Compound & Space group & Case & Theory & Remark & Binding energy of interstitial He to the vacancy (positive if they attract, without zero-point energy) [eV] & Binding energy of interstitial He to the vacancy (positive if they attract, with zero-point energy from r2SCAN) [eV] \\
\hline
tetragonal TiAl3 (titanium trialuminide) & I4/mmm, No. 139 & V_Ti–He complex, He coordinated by 12 Al & RPBE on rescaled r2SCAN geometries & not checked against measurements & 2.48 & 2.51 \\
hexagonal Ti (titanium) & P6_3/mmc, No. 194 & He at a vacancy trap site, He coordinated by 3 Ti & PBEsol on rescaled r2SCAN geometries & not checked against measurements & 1.22 & 1.27 \\